Calculated properties

Formula & Space group & System & Functional & Remark & Result \\
\hline
interfacial Mn at coincident Mo(110)/w-AlN(000-1) (N-terminated) & - & substituting on the most open Mo site, one solute atom per 0.84 nm², matched at 6:5 surface cells, rotated by 19.5°, AlN strained by 1.4% and -0.6% & r²SCAN & not checked against measurements; an idealized interface, with no sites tried inside the AlN & segregation energy relative to a substitutional site in bulk Mo (negative = favorable segregation) 0.04 eV \\
clean (110) surface of tantalum & - & Cl atom (in Cl3Hf; bonded to Hf, and to 3 Ta of the surface; one of 2 alike) of the adsorbed product of the step HfCl4 → HfCl3* + Cl*, coverage 0.81 per nm² & RPBE ΔSCF on r2SCAN+rVV10 geometries & its lab check passed, but had no case like this; the product may have lower forms & BE(Cl 2p3/2) relative to the Fermi edge with single-line experimental calibration 200.27 eV \\
hydroxylated α-quartz SiO$_2$(10-10) with 7.6 vicinal silanol groups per nm² & - & O atom (bonded to O and Si of the surface) of adsorbed atomic O, coverage 0.76 per nm² & r2SCAN on r2SCAN+rVV10 geometries & at best metastable, as a reacted form is lower; a bond of the surface opens & ground-state Bader charge of O -0.83 e \\
reaction Mo(CH2CHCH2)Cp(CO)2* → Mo(cyclo[CCHCHCHCH])(CH2CHCH2)(CO)2* + H* on Mo(110) precovered with 4.6 O per nm² & - & 1.75 nm² cell & harmonic transition-state theory on optB88-vdW//rev-vdW-DF2 & the same calculation in rev-vdW-DF2 missed its lab check on clean surfaces' barriers; the barrier may be too high, as the path starts above the reactants' lowest state; any barrier to entering the layer is left out; may be too fast, as any rise to the separated fragments isn't counted & log10 of the reactive sticking probability at 300 °C, assuming no blocking by the layer 0.0 \\
Pca2₁ ZrO$_2$ with 6.25% Sr on cation sites, compensated by vacancies on 3.12% of O sites & - & clamped to the polar phase's (001) plane at 0% biaxial strain, in its own lowest orientation, one quasi-random Zr30Sr2O62 cell & r²SCAN & not checked against measurements & minimum pseudocubic lattice parameter 5.079 Å; pseudocubic lattice parameter b$_{pc}$, with a$_{pc}$ ≤ b$_{pc}$ ≤ c$_{pc}$ 5.149 Å; largest pseudocubic lattice parameter 5.310 Å \\
interstitial H near the interface of amorphous SiO2 on β-Ga2O3(-201) & - & 1.5 Å into the amorphous SiO2 from interface 2, bonded to 1 O at charge +1, bonded to 1 Ga at charge -1 & TASK & one site in one model; the H stays a proton, with its electrons on the stack's own atoms; the same calculation in HSE06 missed its lab check & effective correlation energy U_eff at charge state 0 -1.93 eV \\
the gas-phase ligand exchange MoH2(EtCp)2 + AlCl3 → MoH(EtCp)2Cl + AlHCl2 & - & - & ωB97M-V//ωB97X-D3(BJ) & not checked against measurements & ΔH$_r$(T = 298 K) 78.3 kJ mol⁻¹; Gibbs free energy of reaction at 100 °C and 1 bar 77.6 kJ mol⁻¹; Gibbs free energy of reaction at 200 °C and 1 bar 77.4 kJ mol⁻¹; Gibbs free energy of reaction at 300 °C and 1 bar 77.2 kJ mol⁻¹; Gibbs free energy of reaction at 400 °C and 1 bar 77.1 kJ mol⁻¹ \\
bare tetragonal SrTiO3(001), TiO2-ended & - & ordered monolayer of the sulfonic acid C12H26O3S (R-SO3H → RSO3* + H*, R = dodecyl, H* on a surface anion), 2.2 molecules per nm², 2 per cell & optB88-vdW on rev-vdW-DF2 geometries & not checked against measurements & SAM formation energy per molecule vs the unfunctionalized surface and gas-phase precursor (negative if exothermic) -4.00 eV \\
rutile stannic oxide & - & Hg$_{\mathrm{Sn}}$, charge -1, spin 1/2, about C2h symmetry, nucleus: O with 2 Sn at 2.03 Å and 1 Hg at 2.18 Å, 2.18 Å from the atom with the most spin, mean of 2 alike & HSE06 & - & ¹⁷O principal hyperfine coupling constant (smallest in magnitude) -25.2 MHz; principal component of A(¹⁷O) with the second-largest magnitude -25.9 MHz; largest-magnitude principal value of the ¹⁷O hyperfine tensor -112 MHz; core-polarisation term of the isotropic ¹⁷O HFCC 24.4 MHz \\
InAlP2 (P-4m2) with Zn on 3.12% of the In sites (3.4×10²⁰ cm⁻³) & - & ordered alloy, periodic array of neutral dopants, at the undoped r2SCAN lattice, no spin-orbit coupling & r²SCAN & the same calculation in HSE06 missed its lab check & hole optical effective mass 0.601 m_e; intraband plasma frequency 0.884 eV \\
initially bare Al(100), after adsorbing 18.9 N per nm² & - & reaction NH3(g) → N(surface) + 3/2 H2(g), 1.27 nm² cell & RPBE//r2SCAN+rVV10 & r2SCAN+rVV10 missed its lab check; a rebuilt layer, which a real surface needn't reach & mean energy change of the reaction on going from zero to this coverage -0.90 eV \\
a single Al adatom on bare InAs(110) & - & - & transition-state theory on PBEsol with r2SCAN+rVV10's prefactor & the same calculation in r2SCAN+rVV10 missed its lab check on barriers; the adatom is metastable, as it's lower once it enters or rearranges the surface & rate constant k$_{hop}$(25 °C) per path, second easiest direction 0.0066 s⁻¹; rate constant k$_{hop}$(100 °C) per path, second easiest direction 6.6 s⁻¹; rate constant k$_{hop}$(250 °C) per path, second easiest direction 18000 s⁻¹; rate constant k$_{hop}$(400 °C) per path, second easiest direction 1.4e+06 s⁻¹ \\
ZnO in the flat-layer P6_3/mmc-type hexagonal structure (planarity imposed), 25% of cation sites occupied by Ca & - & clamped to the wurtzite phase's (0001) plane at -3% biaxial strain, one quasi-random Zn36Ca12O48 cell & LDA & not checked against measurements & a 3.224 Å; c lattice parameter 5.505 Å \\
tetragonal (P42/nmc) ZrO2 with Sr on 6.25% of the cation sites and Ta on 12.5% of the cation sites & - & stress-free, one quasi-random Zr26Ta4Sr2O64 cell & PBEsol & not checked against measurements; the tetragonal cell is distorted, and is tetragonal only on average; the atoms moved further after the cell was relaxed, which leaves some stress & minimum pseudocubic lattice parameter 5.086 Å; pseudocubic lattice parameter b$_{pc}$, with a$_{pc}$ ≤ b$_{pc}$ ≤ c$_{pc}$ 5.104 Å; largest pseudocubic lattice parameter 5.286 Å \\
sublimation 1/2 Zn2(C9H20N3)2(hmds)2(s) → ZnC15H38N4Si2(g) (C9H20N3 has SMILES CCN(CC)C(=[N-])N(CC)CC) & - & molecular crystal, space group P-1, 2 formula units per primitive cell & r2SCAN+rVV10//rev-vdW-DF2 & the same calculation in rev-vdW-DF2 missed its lab check on differences between like compounds & vibrationless sublimation energy Δ$_{sub}$E at 0 K 196.0 kJ mol⁻¹; molar enthalpy of sublimation at T = 298 K, taken as the electronic sublimation energy minus 2RT 191.1 kJ mol⁻¹ \\
4H-SiC (P63mc) doped with lead to 1.3×10²¹ cm⁻³ (2.78% of the carbon sites) & - & periodic array of neutral dopants, site beside 4 Si (hexagonal), at the undoped r2SCAN lattice, site symmetry 3m, no spin-orbit coupling & HSE06 on r2SCAN geometries & not checked against measurements; another form is close in energy, and other methods may prefer it & shift of the valence band maximum on doping, referenced to the host atomic cores -0.219 eV; spectral weight retained by the valence band edge 79 %; percentage contribution of lead to the valence band maximum (VBM) 1.1 %; ΔE$_C$ on doping (host-core aligned) -0.065 eV; spectral weight retained by the conduction band edge 90 %; Pb contribution to the conduction band minimum 5.4 % \\
a-InGaZnO (In:Ga:Zn = 2:1:3) & - & O atom (bonded to 1 In and 4 Zn; 3.70 Å from the defect) at interstitial H (charge +1; as a hydroxyl; nearest metals Zn at 2.4 Å, Zn at 2.5 Å, Zn at 2.6 Å, Ga at 2.9 Å and Zn at 3.2 Å) & HSE06 on r2SCAN geometries & such values missed their lab check; a learned potential made the glass; includes a lasting rearrangement of the glass; the sign means little, as η is near 1 & NQCC C_Q for ¹⁷O 1.19 MHz \\
elementary step Al(CH$_3$)$_2$Cl* → Al(CH$_3$)$_2$* + Cl* on the Al/Ni-terminated NiAl(110) surface precovered by 3.0 Me-amd nm⁻² & - & 1.64 nm² cell, Me-amd: N,N'-dimethylacetamidinate & RPBE//rev-vdW-DF2 & it binds differently on the clean surface; the clean surface's cell may differ in width & transition-state energy relative to that on the clean surface, both referenced to the gas phase 3.29 eV \\
H solute atom at a CSL interface of Cu(111) and Mo(110) & - & one solute atom per 1.11 nm², matched at 10:8 surface cells, rotated by 5.3°, Mo strained by 0.3% and -1.7% & RPBE & the same calculation in r2SCAN missed its lab check; an idealized interface, with no sites tried inside the Mo; the conductor would break within itself first & solute-induced change in the work of separation per solute atom in the Rice-Wang model, solute on the Cu side after fracture (negative = embrittling) -0.19 eV \\
the reaction Cu(dmap)2* → Cu(dmap)* + dmap* on Al-terminated θ-CuAl2(001) precovered with 5.5 CH3 per nm² & - & 1.83 nm² cell, dmap: 1-dimethylamino-2-propoxide & optB88-vdW//rev-vdW-DF2 & the same calculation in rev-vdW-DF2 missed its lab check on clean surfaces' barriers; the surface itself rearranges; the layer rearranges into a higher form than its reference, and a lower one may exist; the clean surface's value is doubtful & transition-state energy relative to that on the clean surface, both referenced to the gas phase 1.08 eV \\
loss of H⁺ from [Co(C$_2$H$_3$O$_2$)(H$_2$O)$_5$]²⁺ to form [Co(C$_2$H$_3$O$_2$)(OH)(H$_2$O)$_4$]⁺ in aqueous solution & - & ligand, in any protonation state: acetate & LC-ωPBE-D3(BJ)/SMD//B3LYP-D4 with no outer waters and a literature proton hydration energy & the same calculation in ωB97M-V/SMD missed its lab check; the method's mean absolute error on like measurements is 4.1 log units & −log K$_a$ at 25 °C -0.4 \\
gallium zinc oxide (amorphous, 1 Ga per 2 Zn) & - & O atom (bonded to 2 Ga and 2 Zn at 1.87 to 2.19 Å), defect-free, quenched sample 3 & HSE06 on r2SCAN geometries & such values missed their lab check; a learned potential made the glass & NQCC C_Q for ¹⁷O 2.08 MHz \\
cubic trinickel aluminide & #221 & Br$_{\mathrm{i}}$, most stable site, Br next to 6 Ni, host Ni displaced off the lattice sites & r²SCAN & run without spin, though r2SCAN would give the crystal moments & Br Bader charge -0.52 e; bromine atomic volume V from Bader partitioning 14.6 Å³ \\
a-InGaZnO (In:Ga:Zn = 3:2:1) & - & O atom (of a hydroxyl; neighbours Zn at 2.01 Å (which has 5 O), Zn at 2.09 Å (6 O), Zn at 2.40 Å (6 O); H at 0.965 Å; 0.97 Å from the defect) at interstitial H (charge -1; as a hydroxyl; nearest metals Zn at 2.4 Å, Zn at 2.6 Å, Ga at 2.7 Å, In at 2.7 Å and In at 3.0 Å) & HSE06 on r2SCAN geometries & such values missed their lab check; a learned potential made the glass; metals trap two of the electrons, and in HSE06 such forms are almost never as stable as charge +1; includes a lasting rearrangement of the glass & NQCC C_Q for ¹⁷O -6.48 MHz; quadrupole asymmetry parameter η 0.30 \\